Simulation summary

## gallium nitride (GaN), F–Fe complex (FN–FeGa), Cs-symmetric defect, net charge +1
PBEsol at r2SCAN's lattice results
mean distance from F to 3 Ga neighbours (for the defect's F): 2.091 Å